Simulation summary

| Compound | Space group | System | Theory | Remark | Surface formation energy [J/m^2] |
|---|---|---|---|---|---|
| Au1 In1 Sb2(11-20) slab | P3m1, No. 156 | film thickness 4.3 Å | PBEsol | - | 0.40 |
| In1 Sn2 Zr1(110) slab | P4/mmm, No. 123 | film thickness 5.5 Å | MACE-MPA-0 (machine-learned potential) | - | 0.66 |
| Sc4GaC2Bi | P-6m2 | (11-20) surface, 6.7 Å film | PET-OMat-S (machine-learned potential) | - | 1.08 |
| Pt2 Te1(0001) slab | P63/mmc, No. 194 | film thickness 4.3 Å | mBEEF | doubtful: it includes the strain energy of another functional's geometry | 2.02 |